According to optB88-vdW, ordered Cd0.5Zn0.5Se (space group P3m1) has a lowest Γ-point phonon frequency excluding acoustic modes (imaginary reported as negative) of 37.27 cm⁻¹.
According to DFT (r2SCAN), CdCaSi2O6 (space group C2/c) (in the unit cell of CaZnSi2O6) has a lowest Γ-point phonon frequency excluding acoustic modes (imaginary reported as negative) of 56.40 cm⁻¹, an average ε_∞ of 3.089 and a n_avg (long-wavelength limit, mean over directions) of 1.758.
According to PET-MAD-S 1.6 (machine-learned potential), the Ru-Pd-Zn-Pb compound RuPdZnPb (space group P4mm) (-0.8% biaxial strain parallel to (001)) has a lowest Γ-point phonon frequency excluding acoustic modes (imaginary reported as negative) of 81.56 cm⁻¹.
At the SevenNet-l3i5 (machine-learned potential) level, MoWO5 (molybdenum tungsten oxide) (space group Amm2) shows a lowest Γ-point phonon frequency excluding acoustic modes (imaginary reported as negative) of 71.31 cm⁻¹.
At the DFT (LDA) level, NaZn2Mg2 (space group I4/mmm) shows a lowest Γ-point phonon frequency excluding acoustic modes (imaginary reported as negative) of 93.32 cm⁻¹.
At the WC level, AlInPSb (space group P-4m2) shows a lowest Γ-point phonon frequency excluding acoustic modes (imaginary reported as negative) of 44.48 cm⁻¹.
At the PET-OMAD-S (machine-learned potential) level, 2H-silicon carbide (uniaxial [0001] strain of -1%) shows a lowest Γ-point phonon frequency excluding acoustic modes (imaginary reported as negative) of 254.4 cm⁻¹.
At the CHGNet 0.3.0 (machine-learned potential) level, Cd3S2Te (space group P3m1) shows a lowest Γ-point phonon frequency excluding acoustic modes (imaginary reported as negative) of 21.69 cm⁻¹.
At the DFT (LDA) level, lanthanum yttrium oxide (LaYO3) (space group P3m1) shows a lowest Γ-point phonon frequency excluding acoustic modes (imaginary reported as negative) of 124.5 cm⁻¹, an average ε_∞ of 4.730, a n_avg (long-wavelength limit, mean over directions) of 2.175 and an optical anisotropy Δn (n_e − n_o) of -0.035.
According to PET-MAD-S 1.6 (machine-learned potential), HfRuC (hafnium ruthenium carbide) (space group P-62m) has a lowest Γ-point phonon frequency excluding acoustic modes (imaginary reported as negative) of 120.0 cm⁻¹.
At the EAM (force field) level, the Ni-Ag compound NiAg3 (space group I4/mmm) shows a lowest Γ-point phonon frequency excluding acoustic modes (imaginary reported as negative) of 115.5 cm⁻¹.
At the PET-MAD-S 1.6 (machine-learned potential) level, SnMgSeTe (space group P4/mmm) shows a lowest Γ-point phonon frequency excluding acoustic modes (imaginary reported as negative) of -108.1 cm⁻¹.
At the PET-OMAD-S (machine-learned potential) level, the Ti-Nb-Mo-Al compound Ti2NbMoAl12 (space group Pmmm) shows a lowest Γ-point phonon frequency excluding acoustic modes (imaginary reported as negative) of 138.5 cm⁻¹.
According to SevenNet-l3i5 (machine-learned potential), Ti2WN3 (space group Immm) has a lowest Γ-point phonon frequency excluding acoustic modes (imaginary reported as negative) of -114.2 cm⁻¹.
According to PET-OMat-S (machine-learned potential), TiZnCO (space group R3m) (+1.5% biaxial strain in (10-10), no Poisson relaxation) has a lowest Γ-point phonon frequency excluding acoustic modes (imaginary reported as negative) of 127.5 cm⁻¹.
At the DFT-PBE level, SrMgCl4 (strontium magnesium chloride) (space group Cmc2_1) shows a lowest Γ-point phonon frequency excluding acoustic modes (imaginary reported as negative) of 31.60 cm⁻¹, an average ε_∞ of 2.933 and a n_avg (long-wavelength limit, mean over directions) of 1.713.
According to PBE+D3(BJ), ReSTe (space group P-6m2) has a lowest Γ-point phonon frequency excluding acoustic modes (imaginary reported as negative) of 29.39 cm⁻¹.
At the DFT-PBE level, stannous fluoride (SnF2) (space group P4_12_12) (+1.6% strain along the [100] axis, no transverse cell relaxation) shows a lowest Γ-point phonon frequency excluding acoustic modes (imaginary reported as negative) of 31.00 cm⁻¹.
According to PET-OMat-S (machine-learned potential), the Ti-Ta-Ni-Al compound TiTaNiAl9 (space group Fmm2) has a lowest Γ-point phonon frequency excluding acoustic modes (imaginary reported as negative) of -38.46 cm⁻¹.
According to DFT (LDA), NiAs-type nickel bismuthide (uniaxial [0001] strain of -2%) has a lowest Γ-point phonon frequency excluding acoustic modes (imaginary reported as negative) of 97.95 cm⁻¹.
According to MACE-MPA-0 (machine-learned potential), ruthenium (Ru) (-1.2% biaxial strain parallel to (11-20)) has a lowest Γ-point phonon frequency excluding acoustic modes (imaginary reported as negative) of 189.0 cm⁻¹.
According to DFT-PBE, ordered Si0.375Ge0.625 (space group P-43m) has a lowest Γ-point phonon frequency excluding acoustic modes (imaginary reported as negative) of 87.02 cm⁻¹.
According to DFT-PBE, Cs2Ge2Cl3Br3 (space group Cm) has a lowest Γ-point phonon frequency excluding acoustic modes (imaginary reported as negative) of 23.49 cm⁻¹.
According to PET-OMat-S (machine-learned potential), chromium disilicide (CrSi2) (space group Fm-3m) has a lowest Γ-point phonon frequency excluding acoustic modes (imaginary reported as negative) of 252.3 cm⁻¹.